compound & symmetry & case & method & remark & result \\
\hline
C6NbTa3V2 & P3m1 & - & PET-OMAD-S (machine-learned potential) & - & formation energy per atom -0.60 eV atom⁻¹ \\
Hf6N2O & P-31m & lattice parameters set to Ti6N2O values & BLYP & - & electronic density of states near the Fermi level (within about 0.2 eV) 0.629 states/eV per atom \\
S2Sb2Te & R-3m & - & r²SCAN+D4 & - & theoretical E_g 0.91 eV \\
PdAuZn & I4mm & +2.25% biaxial strain in the (001) plane, other dimensions held & LDA & - & electronic density of states near the Fermi level (within about 0.2 eV) 0.333 states/eV per atom; mean carrier speed at the Fermi energy 8.119 10⁵ m/s; E_strain 15.40 meV/atom; mean in-plane normal stress in the tension-positive convention 7.330 GPa \\
InN2Sc & R3m & +0.75% axial strain in the [0001] direction & PBEsol & - & theoretical lowest direct band-gap energy E_dir 1.311 eV \\
Cd3Hg2S8Zn3 & P3m1 & - & HSE06 & - & theoretical E_g 1.60 eV \\
Ca3SnF2 & Cmcm & - & HSE06 & - & minimum optical phonon frequency ω_min at the Γ point (imaginary modes negative) 50.06 cm^-1 \\
SrRhIrGe2 & I-4m2 & - & PET-OMat-S (machine-learned potential) & without LO-TO splitting & maximum zone-center phonon frequency (no LO-TO splitting) 241 cm^-1 \\
AsCaClO2 & P21/m & - & HSE06 & - & theoretical E_g 4.79 eV \\
AsGa3P2 & P3m1 & +1.5% biaxial strain parallel to (0001) & PBEsol+D3(BJ) & - & E_strain 5.386 meV/atom; mean in-plane normal stress in the tension-positive convention 2.715 GPa \\
MgPb2Se4Sn & P2/m & - & HSE06 & - & formation energy per atom -0.71 eV atom⁻¹ \\
CuHfW & P4/nmm & - & r2SCAN & - & formation energy per atom -0.10 eV atom⁻¹ \\